1. ordered Hf0.75Zr0.25S1.25Te0.75 [P3m1], Br_Te defect (site 3 of 3), site fraction 1/12: HSE06+D3(BJ) electronic DOS in a window of about ±0.4 eV centered on the Fermi energy 0.209 states/eV per atom
2. Co2PtNi4 [Imm2], (010) facet, d_slab = 5.2 Å: r2SCAN net spin moment 1.1 μB per atom
3. MoN [P63/mmc]: optB88-vdW electronic DOS in a window of about ±0.4 eV centered on the Fermi energy 0.419 states/eV per atom
4. Zr6CN5 [C2/m]: PBEsol formation energy from the elements -1.8 eV per atom
5. Zn7Se5Te2 [R3m], neutral Se_i defect, pure-element reservoirs, 42-atom supercell: r2SCAN defect formation energy 1.9 eV
6. Fe5Al [P4/mmm], Si_Al defect, site fraction 1/4: r2SCAN (remark: doubtful: it relaxed to a cell whose proportions differ from the given one's by over 8%) electronic DOS in a window of about ±0.4 eV centered on the Fermi energy 0.575 states/eV per atom, spin polarization P close to the Fermi level -44.83 %, net spin magnetic moment per cell 50.25 μB, largest local magnetic moment (spin contribution) 2.843 μB
7. Na2NiH4 [I4/mmm]: rMS-RPBEl electronic DOS in a window of about ±0.4 eV centered on the Fermi energy 0.155 states/eV per atom
8. ScFe2Pt9 [P4/mmm], neutral Pt vacancy (site 1 of 4), 24-atom cell: r2SCAN (remark: not the ground state) average outward displacement of the defect's nearest neighbors -0.011 Å, maximum atomic displacement in the host lattice 0.024 Å
9. 1T-VS2, Sb_S defect, site fraction 1/18: rVV10 energy of substitution 1.4 eV
10. KRbAg2O4 [Amm2]: PBEsol average ε∞ 3.967, mean long-wavelength refractive index 1.992
11. ordered Hg0.4Zn0.6Te [Cm]: r2SCAN+rVV10 calculated widest gap in the density of states around EF 0.739 eV, calculated gap between the highest occupied and lowest unoccupied levels 0.739 eV
12. SrAg2GaSn [Imm2], neutral Ga interstitial, 25-atom cell, from the pure elements: HSE06 (remark: doubtful: it includes the strain energy of another functional's geometry) defect formation energy 1.2 eV
13. Cu5Ge [C2/m], (100) surface, 11.4 Å film: HSE06 WF 4.0 eV
14. TaNi2Al5 [I4/mmm], (100) facet, d_slab = 7.9 Å: HSE06 electronic DOS in a window of about ±0.2 eV centered on the Fermi energy 0.270 states/eV per atom
15. TaPt2Ni [F222]: r2SCAN unit-cell edge length a 5.418 Å, unit-cell parameter b 5.419 Å, unit-cell edge length c 7.913 Å, ρ_calc 18.01 g/cc, average distance from each atom to its closest neighbor 2.709 Å, mean interatomic distance between tantalum and its 12 nearest neighbouring atoms 2.739 Å
16. WV3SeTe7 [Cm], neutral O interstitial, 36-atom cell, from the pure elements: rVV10 (remark: doubtful: it relaxed to a cell whose proportions differ from the given one's by over 8%) defect formation energy -1.9 eV
17. MnNi3 [I4/mmm], (100) facet, d_slab = 5.2 Å: vdW-DF2 (remark: not the ground state; doubtful: it includes the strain energy of another functional's geometry) surface energy 1.8 J m-2
18. Ag2CuAl [P4mm], (110) facet, d_slab = 4.3 Å: HSE06 calculated bandgap energy 0.0 eV
19. Sr2AgCuAs2 [P-6m2], neutral V_As defect (next to 3 Cu), supercell size: 24 atoms: r2SCAN average outward displacement of the defect's nearest neighbors 0.205 Å, maximum atomic displacement in the host lattice 0.205 Å
20. LaZnAl [C2/m], (110) surface, 15.8 Å film: HSE06 (remark: doubtful: it includes the strain energy of another functional's geometry) surface energy 1.4 J m-2
21. KMnCl3 [P-1], neutral V_Cl defect (site 3 of 3), pure-element reservoirs, 30-atom supercell: LDA (remark: doubtful: it includes the strain energy of another functional's geometry) defect formation energy 4.2 eV
22. CaIrNiP2 [I-4m2]: TM electronic DOS in a window of about ±0.2 eV centered on the Fermi energy 0.625 states/eV per atom
23. Ca4AuAgN2 [Pm], neutral V_Ca defect (site 1 of 4), pure-element reservoirs, 32-atom supercell: PBEsol (remark: doubtful) defect formation energy 4.1 eV
24. LiVF6 [C2/m], (010) facet, d_slab = 10.8 Å: PBEsol surface energy 0.1 J m-2